First-principles data

Formula, Symmetry, System, Functional, Remark, r2SCAN dissociative adsorption energy of H2 (adjacent fragments) [eV]
orthorhombic iridium copper germanide IrCuGe2, Pnnm, (010) surface plane, r²SCAN, "on (010), next to Cu and Ir", 0.11
NiCu16ZnGe6, Pm, (001) surface, r²SCAN, "on the NiCu2Ge3 side of (001), next to Cu, Ni and Zn", -0.44
tetragonal barium lead oxide Ba3Pb2O3, P4/nmm, (001) surface plane, r²SCAN, "on the BaO side of (001), next to Ba and O", -0.03
rhombohedral ruthenium zinc silicide Ru4Zn2Si3, R-3m, (0001) surface plane, r²SCAN, "on (0001), next to Ru and Zn", -1.05
cubic Li-Ir-Al compound LiIrAl2, Fm-3m, (111) surface plane, r²SCAN, "on (111), next to Al, Ir and Li", -0.63
orthorhombic Tm-Pd-Ga compound Tm3Pd3Ga8, Immm, (001) surface plane, r²SCAN, "on (001), nearest to Ga", -0.62
trigonal discandium carbide (Sc2C), P-3m1, (0001) surface plane, r²SCAN, "on (0001), next to Sc", -2.06
PbPdO2, Imma, (100) surface, r²SCAN, "on (100), next to O and Pb", 0.14
monoclinic thallium copper palladium sulfide TlCu6Pd25S14, Pm, (10-1) surface plane, r²SCAN, "on the TlCuPd4 side of (10−1), next to Cu and Pd", -0.90
half-Heusler magnesium silver antimonide, -, (100) surface plane, r²SCAN, "on (100), nearest to Ag and Sb", 0.48
rhombohedral LaMgNTe, R3m, (11-20) surface plane, r²SCAN, "on (11−20), next to La, Mg and N", -0.69
tetragonal potassium zinc tin oxide K2ZnSnO4, I-4, (100) surface plane, r²SCAN, "on (100), next to O and Zn", -0.68